First-principles data

At the r²SCAN+rVV10 level, BaMn4Sb12 (space group No. 204) shows a theoretical SOC-corrected band gap of 0.00 eV.

At the r²SCAN level, Sc6Pt5 (space group No. 71) shows a theoretical SOC-corrected band gap of 0.00 eV.

At the r²SCAN level, Pd9CuBi2 (space group P4/mmm) shows a theoretical SOC-corrected band gap of 0.00 eV.

According to r²SCAN, BiVSe2 (space group No. 5) has a theoretical SOC-corrected band gap of 0.00 eV.

According to r²SCAN+U+rVV10, CsTl2WBr8 (space group No. 10) has a theoretical SOC-corrected band gap of 0.00 eV.

According to r²SCAN, Ti2MoPt (space group Fm-3m) has a theoretical SOC-corrected band gap of 0.00 eV.

According to r²SCAN+rVV10, Sn3S (space group No. 25) has a theoretical SOC-corrected band gap of 0.00 eV.

At the HSE level, ordered La3IrTe1.5Se0.5 (space group No. 12) shows a theoretical SOC-corrected band gap of 0.00 eV.

At the r²SCAN level, K4Au7Ge2 (space group No. 166) shows a theoretical SOC-corrected band gap of 0.00 eV.

At the r²SCAN+rVV10 level, SrHfBi3 (space group No. 57) shows a theoretical SOC-corrected band gap of 0.00 eV.

According to r²SCAN, Sr2Ni4SnAs3 (space group No. 115) has a theoretical SOC-corrected band gap of 0.00 eV.

According to r²SCAN, Ta3Ge2 (space group P4/mbm) has a theoretical SOC-corrected band gap of 0.00 eV.

At the r²SCAN level, Eu5O4(SeO3)2I3 (space group No. 12) shows a theoretical SOC-corrected band gap of 0.00 eV.

At the r²SCAN level, BaMgPdAu (space group No. 160) shows a theoretical SOC-corrected band gap of 0.00 eV.

At the r²SCAN level, La2RhPtZn4 (space group No. 38) shows a theoretical SOC-corrected band gap of 0.00 eV.

At the r²SCAN level, Ba2Ni5Sn4 (space group No. 12) shows a theoretical SOC-corrected band gap of 0.00 eV.

According to r²SCAN+rVV10, Ni2SbSe3 (space group No. 166) has a theoretical SOC-corrected band gap of 0.00 eV.

According to r²SCAN, Sc2SbSe (space group No. 51) has a theoretical SOC-corrected band gap of 0.00 eV.

At the r²SCAN level, Sc5PtZn4 (space group No. 123) shows a theoretical SOC-corrected band gap of 0.00 eV.

According to r²SCAN, KPdTl (space group P21/m) has a theoretical SOC-corrected band gap of 0.00 eV.

At the HSE level, ordered Ba0.5Ca0.5ZnSn (space group No. 164) shows a theoretical SOC-corrected band gap of 0.00 eV.

According to r²SCAN, Y2PdPtIn4 (space group No. 38) has a theoretical SOC-corrected band gap of 0.00 eV.

According to r²SCAN, Sr5PtAg (space group No. 11) has a theoretical SOC-corrected band gap of 0.00 eV.

According to r²SCAN, Hf3Zr3NbN8 (space group No. 166) has a theoretical SOC-corrected band gap of 0.00 eV.

According to r²SCAN, Hf6MoIn5 (space group No. 65) has a theoretical SOC-corrected band gap of 0.00 eV.

According to r²SCAN, MgZr5Sn3 (space group No. 193) has a theoretical SOC-corrected band gap of 0.00 eV.

At the r²SCAN level, Ca2ScPt7As3 (space group No. 119) shows a theoretical SOC-corrected band gap of 0.00 eV.

According to r²SCAN, HoTl (space group Pm-3m) (remark: 4f levels left out) has a theoretical SOC-corrected band gap of 0.00 eV.

At the HSE level, ordered KHgSb0.5As0.5 (space group No. 156) shows a theoretical SOC-corrected band gap of 0.00 eV.

According to r²SCAN, ThAl2 (space group Fd-3m) has a theoretical SOC-corrected band gap of 0.00 eV.

According to HSE, Nb2NiTe2Se4 (space group No. 12) has a theoretical SOC-corrected band gap of 0.00 eV.

According to r²SCAN, Ag5Au (space group Amm2) has a theoretical SOC-corrected band gap of 0.00 eV.